Simulation summary

## monoclinic hafnium oxide, point defect Ag_i, charge 0, spin 1/2, about C1 symmetry, nucleus: O with 3 Hf at 2.03 to 2.15 Å, 2.56 Å from the atom with the most spin
PBEsol on HSE06 geometries results
remark: this charge is never the stable one; the sign means little, as η is near 1
nuclear quadrupole coupling constant of ¹⁷O: 0.66 MHz

## HZO (HfZrO4) [Pc], Al_Zr-C_O associate, polar orthorhombic phase, Hf and Zr in alternate (001) planes, charge 0, spin 1/2, on the O site with 1 Hf and 2 Zr at a mean 2.11 Å, about C1 symmetry, nucleus: O with 1 C at 1.48 Å, 1 Zr at 2.11 Å and 2 Hf at 2.21 to 2.84 Å, 1.48 Å from the atom with the most spin
r2SCAN on HSE06 geometries results
nuclear quadrupole coupling constant of ¹⁷O: -7.27 MHz
net unpaired spin inside the atomic Voronoi polyhedron: 0.066 electrons